DFT results

| formula | case | theory | remark | result |
|---|---|---|---|---|
| H diffusion along the Σ5(310)[001] STGB in fcc Au | - | r2SCAN | this method missed its lab check | energy barrier for interstitial hydrogen migration parallel to [001] 0.13 eV; energy barrier for interstitial hydrogen migration parallel to [1$\bar{3}$0] 0.25 eV |
| H diffusion along the coincidence interface of Rh(111) with N-terminated wurtzite AlN(000-1) | matched at 4:3 surface cells, rotated by 30°, AlN strained by -0.1% and -0.1% | PBEsol | the same calculation in r2SCAN missed its lab check; an idealized interface | energy barrier for interstitial hydrogen migration parallel to [$\bar{1}$01] 0.30 eV; energy barrier for interstitial hydrogen migration parallel to [1$\bar{2}$1] 0.30 eV |
| interfacial diffusion of H at the Ir(111)/β-Si$_{3}$N$_{4}$(0001) coincidence interface | 25:3 heterointerface supercell, azimuthal angle 30°, misfit strain of 3.2% and 3.2% accommodated in Si$_{3}$N$_{4}$ | r2SCAN | this method missed its lab check; an idealized interface; some host atoms leave their sites in the lowest form | energy barrier for interstitial hydrogen migration parallel to [$\bar{1}$01] 1.32 eV; energy barrier for interstitial hydrogen migration parallel to [1$\bar{2}$1] 1.32 eV |
| H diffusion along the symmetric tilt grain boundary of hcp Ti with boundary plane (11$\bar{2}$1) and tilt axis [1$\bar{1}$00] | - | PBEsol | the same calculation in r2SCAN missed its lab check | energy barrier for interstitial hydrogen migration parallel to [1$\bar{1}$00] 0.30 eV; energy barrier for interstitial hydrogen migration parallel to [11$\bar{2}$$\bar{6}$] 0.32 eV |
| H diffusion along the coincidence interface of Ru(0001) with N-terminated WC-type TaN(0001) | matched at 16:13 surface cells, rotated by 13.9°, TaN strained by 2.2% and 2.2% | r2SCAN | this method missed its lab check; an idealized interface | energy barrier for interstitial hydrogen migration parallel to [2$\bar{1}$$\bar{1}$0] 0.67 eV; energy barrier for interstitial hydrogen migration parallel to [01$\bar{1}$0] 0.67 eV |